First-principles data

1. monoclinic Pd₂PtSn₄ [C2/m]: r2SCAN electric field gradient Vzz at Pd -4.54 ×10²¹ V/m², η of the EFG at Pd 0.78, abs(CQ) for Pd 72.5 MHz, frequency of the uppermost Pd NQR line 19.9 MHz
2. tetragonal YbGa₄Ge₂ [I4cm]: r2SCAN electric field gradient Vzz at Ge -14.1 ×10²¹ V/m², η of the EFG at Ge 0.05, abs(CQ) for Ge 66.9 MHz, frequency of the uppermost Ge NQR line 11.1 MHz
3. tetragonal NbAgIn₂ [P4/mmm]: r2SCAN electric field gradient Vzz at Nb 0.22 ×10²¹ V/m², η of the EFG at Nb 0.00, abs(CQ) for Nb 1.71 MHz, frequency of the uppermost Nb NQR line 0.286 MHz, electric field gradient Vzz at Ag 9.11 ×10²¹ V/m², η of the EFG at Ag 0.00
4. trigonal W₂MoTe₂Se₂S₂ [P3m1]: r2SCAN+rVV10 electric field gradient Vzz at Mo -7.35 ×10²¹ V/m², η of the EFG at Mo 0.00, abs(CQ) for Mo 3.91 MHz, frequency of the uppermost Mo NQR line 1.17 MHz
5. tetragonal Mn₂NiGaC [P4/mmm]: r2SCAN electric field gradient Vzz at C 0.60 ×10²¹ V/m², η of the EFG at C 0.00
6. cubic Sr₆Ag₁₆N [Im-3m]: r2SCAN electric field gradient Vzz at Sr -6.93 ×10²¹ V/m², η of the EFG at Sr 0.00, abs(CQ) for Sr 51.1 MHz, frequency of the uppermost Sr NQR line 8.52 MHz, electric field gradient Vzz at N 0.00 ×10²¹ V/m²
7. orthorhombic La₂ZnIn₃ [Fmmm]: r2SCAN electric field gradient Vzz at Zn 5.31 ×10²¹ V/m², η of the EFG at Zn 0.02, abs(CQ) for Zn 15.7 MHz, frequency of the uppermost Zn NQR line 4.70 MHz
8. Mg2IrGa [P63/mmc]: r2SCAN electric field gradient Vzz at Mg -0.83 ×10²¹ V/m², η of the EFG at Mg 0.00, abs(CQ) for Mg 3.99 MHz, frequency of the uppermost Mg NQR line 1.20 MHz, electric field gradient Vzz at Ga 15.9 ×10²¹ V/m², η of the EFG at Ga 0.00